PBE+D3(BJ) predicts that trigonal Sc₃B₅N₈ (space group P3m1, #156) has a density of 2.988 g/cm³, a mean distance to the nearest neighbour of 1.716 Å, a lattice constant a of 2.665 Å, a lattice constant c of 27.20 Å and a mean distance from the Sc site to its first shell of neighbours of 2.051 Å.
DFT (PBE) gives tetragonal Zr₂HfSiO₈ (space group I4̄m2, #119) a density of 5.753 g/cm³, a mean distance to the nearest neighbour of 1.850 Å, a lattice constant a of 6.812 Å, a lattice constant c of 6.432 Å and a mean distance from the Hf site to its 4 nearest neighbours of 1.924 Å.